Simulation summary

Calculations on Ca2ZnSb2 (space group Ibam) (at 300 K) with r2SCAN+rVV10 yield a lattice thermal conductivity of 2.1 W/(m K), an isotopically pure lattice thermal conductivity of 2.1 W/(m K), a lattice thermal conductivity in 100 nm grains of 1.3 W/(m K), a lattice thermal diffusivity of 1.4 mm²/s, an isochoric heat capacity of 1.43 MJ/(m³ K) and a heat capacity weighted anharmonic linewidth percent of frequency of 2.2.